BPO4 (space group P1), (001) plane strained biaxially by -1% / PBEsol / a-axis lattice constant: 4.415 angstrom / length of lattice vector b: 4.479 angstrom / c lattice constant: 10.23 angstrom / mass density: 2.961 g/cc / average distance from each atom to its closest neighbor: 1.461 angstrom / minimum first-shell distance around O: 1.339 angstrom [experimental value: unstrained BPO4 (I-4): density = 2.81 g/cm³]
wurtzite GaN (space group P6_3mc), (0001) plane strained biaxially by -1.5% / PBEsol / a-axis lattice constant: 3.134 angstrom / c lattice constant: 5.221 angstrom / mass density: 6.263 g/cc / average distance from each atom to its closest neighbor: 1.927 angstrom / minimum first-shell distance around Ga: 1.927 angstrom / d_max from Ga to its first coordination shell: 1.946 angstrom [experimental value: unstrained GaN (hexagonal, P63mc): a = 3.18, c = 5.166 Å; unstrained GaN (wurtzite, P63mc): density = 6.1 g/cm³ (300 K)]